{"formula": "TlBaScBr6", "sg": "P21", "xc": "hybrid DFT (HSE06)", "calculated bandgap energy [eV]": 4.19}
{"formula": "CsAg3Te2", "sg": "C2/m, monoclinic", "xc": "r2SCAN+rVV10", "calculated E_P at the smallest direct gap [eV]": 0.70}
{"formula": "ThSbTe", "sg": "P4/nmm, tetragonal", "xc": "DFT (r2SCAN)", "average volume per atom [A^3/atom]": 30.3}
{"formula": "RbTaB6O12", "sg": "R-3, rhombohedral", "case": "gap: G0W0", "xc": "the Bethe-Salpeter equation (on r2SCAN's bands, from G0W0's gap)", "calculated first bright exciton energy (based on the G0W0 gap) [eV]": 5.86}
{"formula": "Tl3NbS4", "sg": "I-43m", "xc": "r2SCAN+rVV10", "mass per unit volume [g cm⁻³]": 6.22, "ΔE vs. competing phases [meV atom⁻¹]": -39, "crystal binding energy relative to isolated atoms [eV/atom]": 4.04}
{"formula": "YSBr", "sg": "Pnma", "xc": "r2SCAN, of the electrons alone, at long wavelengths", "RI": 2.239, "birefringence Δn": 0.046}
{"formula": "NaMgSbO4", "sg": "Imma, orthorhombic", "xc": "DFT (r2SCAN)", "average volume per atom [A^3/atom]": 12.5}
{"formula": "BaSr(TeO3)2", "sg": "P1", "xc": "DD-r2SCANH with spin-orbit coupling", "offset of the lowest direct gap above the band gap computed with DD-r²SCANH [eV]": 0.08}
{"formula": "Cs3InP2", "sg": "Ibam, orthorhombic", "xc": "r2SCAN+rVV10", "ΔE_f [eV/atom]": -0.54}
{"formula": "half-Heusler TiRuSb", "xc": "DFT (r2SCAN)", "mass per unit volume [g cm⁻³]": 7.82, "ΔE vs. competing phases [meV atom⁻¹]": 92, "crystal binding energy relative to isolated atoms [eV/atom]": 5.04, "D(E_F) [per eV per atom]": 1.00}
{"formula": "K2MgPd2", "sg": "P4/nmm, tetragonal", "case": "wavelength: 633, thickness: 10", "xc": "DFT (r2SCAN)", "colour coordinate b*": 6, "C* (CIE L*C*h)": 6, "solar absorptance of a flat surface [%]": 38, "T_vis (daylight, 10 nm thick film) [%]": 61, "hyperbolic window width ΔE [eV]": 0.00, "reflectivity difference ΔR between polarisations at λ = 633 nm [points]": 6}
{"formula": "LuSi", "sg": "Cmcm, orthorhombic", "xc": "r2SCAN, for the best-conducting or the mean polarisation", "lowest plasmon excitation energy (polarization-averaged or polarized along the best-conducting direction) [eV]": 16.05}
{"formula": "HfNb2", "sg": "I4/mmm, tetragonal", "xc": "DFT (r2SCAN)", "net magnetization [μB per atom]": 0.00}
{"formula": "KScSe2", "sg": "R-3m", "xc": "evGW0", "calculated bandgap energy [eV]": 3.31}
{"formula": "Ba3SiS", "sg": "Pnma", "xc": "r2SCAN+rVV10", "mass per unit volume [g cm⁻³]": 4.04, "ΔE vs. competing phases [meV atom⁻¹]": 68, "crystal binding energy relative to isolated atoms [eV/atom]": 4.11}
{"formula": "YPtSb", "sg": "P63mc", "xc": "DFT (r2SCAN)", "mass per unit volume [g cm⁻³]": 9.99, "ΔE vs. competing phases [meV atom⁻¹]": 113, "crystal binding energy relative to isolated atoms [eV/atom]": 5.35, "D(E_F) [per eV per atom]": 0.09}
{"formula": "Na2Cu2ZnTe3", "sg": "Imm2, orthorhombic", "xc": "DFT (r2SCAN)", "net magnetization [μB per atom]": 0.00}
{"formula": "CaZn2As2", "sg": "P-3m1, trigonal", "case": "temperature: 300, grain: 50", "xc": "Boltzmann equation in PET-MAD (on a structure that the potential relaxed and DFT didn't)", "average κ_L at 300 K (MLIP, BTE) [W/mK]": 4.30, "MLIP-BTE lattice thermal conductivity κ_L in the best-conducting direction at 300 K [W/mK]": 4.80, "lattice thermal conductivity along the least conductive direction at 300 K (BTE, machine-learned potential) [W/mK]": 3.10, "lattice thermal conductivity anisotropy ratio κ_max/κ_min at 300 K (BTE, machine-learned potential)": 1.54, "average lattice thermal conductivity without isotope scattering at 300 K from the Boltzmann transport equation with a machine-learned interatomic potential [W/mK]": 4.30, "average phonon linewidth-to-frequency ratio at 300 K from the Boltzmann transport equation with a machine-learned interatomic potential [%]": 2.4}
{"formula": "Ca5P8", "sg": "P-1, triclinic", "xc": "r2SCAN+rVV10", "mass per unit volume [g cm⁻³]": 2.57, "crystal binding energy relative to isolated atoms [eV/atom]": 4.10}
{"formula": "KCu2Se2", "sg": "I4/mmm", "case": "compare: unasked", "xc": "DFT-PBE", "bandgap (GGA-PBE) [eV]": 0.00}
{"formula": "CaI3(SCN)", "sg": "P2_1/m, monoclinic", "xc": "hybrid DFT (HSE06)", "calculated minimum direct band gap [eV]": 1.81}
{"formula": "B20 PtAl", "xc": "DFT-PBEsol", "net magnetization [μB per atom]": 0.00}
{"formula": "rhombohedral PbZrO3", "sg": "R3m, rhombohedral", "xc": "DFT (r2SCAN)", "electronic contribution to the dielectric constant": 5.39, "lowest zone-center optical phonon frequency [cm-1]": 90, "highest Γ-point phonon frequency including LO–TO splitting [cm-1]": 676, "average polar-mode frequency ⟨ω⟩ [cm-1]": 119, "experiment": "PbZrO3 (Pbam): electronic permittivity 4.8"}
{"formula": "ordered Sr0.5Ca0.5Pt", "sg": "Amm2, orthorhombic", "xc": "DFT-PBEsol", "average volume per atom [A^3/atom]": 24.0}